Simulation summary

## zinc-blende GeSi (F-43m), Y on Si's site
DFT-r2SCAN results
Bader charge of the Y atom (defect charge +1): 1.61 e
Bader charge of the Y atom (defect charge 0): 1.65 e
Bader charge of the Y atom (defect charge -1): 1.68 e

## the reaction Ni(Me-amd)* → Ni* + Me-amd* on Al/Ni-terminated NiAl(110), Me-amd: N,N'-dimethylacetamidinate
harmonic transition-state theory on optB88-vdW//rev-vdW-DF2 results
remark: the same calculation in rev-vdW-DF2 missed its lab check on barriers; the saddle has no imaginary mode on a rigid slab
log10 of the forward rate constant in s⁻¹ (200 °C): 7.5
log10 of the forward rate constant in s⁻¹ (300 °C): 8.3
log10 of the forward rate constant in s⁻¹ (400 °C): 8.9
log10 of the backward rate constant in s⁻¹ (300 °C, per site at unit coverages): 9.9

## SiHMe3 adsorbed on α-cristobalite SiO2(101) with 2.4 OSiMe3 and 2.4 OH per nm², coverage 0.61 per nm², intact
r2SCAN+rVV10 results
remark: not checked against measurements; distant slab atoms move, so it may depend on the cell's size; one of several forms of this termination
adsorption energy (negative if bound): -0.38 eV

## threefold-coordinated Ga atom with one dangling bond and three N neighbours, near the interface between Si3N4 and the polar faces of GaN, 0.6 Å into the GaN from interface 1, the Ga face, (0001), of GaN against Si3N4, total charge 0, reaction: Ga-H + H′2 → Ga-H′ + HH′
DFT-HSE06 results
remark: one path at one site in one model; the H2 is bound to the site; not checked against measurements
forward barrier: 0.71 eV
reverse barrier: 0.05 eV
reaction energy (final less initial state): 0.66 eV

## (110)-oriented silicon with hydrogen surface termination outside the reaction site, gain peak (mostly the Si-H stretch of SiH bonded to Ge and two Si) in the infrared difference spectrum (after less before, reacting groups only, field normal to the surface, 20 cm-1 line width) of the step SiH4(g) → SiH3* + H* (at two bonded surface atoms (bare Ge and bare Ge)), 1.3 nm² cell
r2SCAN+rVV10 results
remark: not checked against measurements; this method's intensities are noisy on Si and Ge, and weak ones by twofold or more; the product may have lower forms
infrared intensity gained (per cell, as that of one line of the same height): 7.2 km/mol

## Cu2O(100) with 5.6 bridging OH per nm² (a model of copper's native oxide) versus methylated amorphous SiO2 (a model of SiOCH), with 2.8 Si-CH3 and 1.4 OH per nm², initial uptake of bis(ethylcyclopentadienyl)ruthenium after the inhibitor acetylacetone (enol) (100 Pa; a full layer wherever it stays), precursor at 10 Pa
transition-state theory on r2SCAN+rVV10 (no better than guessing on published processes) results
remark: this method missed its lab check on sticking probabilities; first steps on ideal surfaces, not a film's selectivity; one patch of a glass that a learned potential made; the limits are for a further step that takes 1 s or no time; the slab may have a lower form; this approach missed its lab check on selectivity; uptake on SiOCH may be too high; uptake on oxidised Cu may be too low
lower limit of log10 of the uptake rate on oxidised Cu over that on SiOCH (150 °C): -16.9
upper limit of log10 of the uptake rate on oxidised Cu over that on SiOCH (150 °C): -7.2

## ordered Hf0.5Zr0.5O2 (P-1), Na dopant on a Zr site, an ordered alloy
r2SCAN with HSE06 band edges + a polaron self-interaction correction results
remark: an unsure finite-size correction; a charge may not be stable; the host's gap may be too narrow; the carriers probably lie mostly on the host's atoms
transition level above valence band (-2/-3): 1.58 eV
transition level below conduction band (-2/-3): 3.79 eV

## unimolecular decomposition of GeF2(NH2)2(g) to GeF(NH2)2(g) and F(g)
ωB97M-V//ωB97X-D3(BJ) results
remark: not checked against measurements
bond dissociation energy at 0 K: 5.54 eV